{"formula": "potassium cadmium phosphide K4CdP2", "sg": "R-3m", "xc": "r2SCAN+rVV10 with independent particles and r2SCAN+rVV10's gap, where absorption reaches 1 per μm", "remark": "by direct transitions alone, 0.70 eV above the indirect gap", "photon energy at which the absorption coefficient reaches 1 μm⁻¹ [eV]": 1.84}
{"formula": "potassium disulfate", "sg": "C2", "xc": "an independent-particle absorption spectrum (r2SCAN, shifted to HSE06's gap)", "remark": "by direct transitions alone, 1.24 eV above the indirect gap", "photon energy at which the absorption coefficient reaches 1 μm⁻¹ [eV]": 8.40}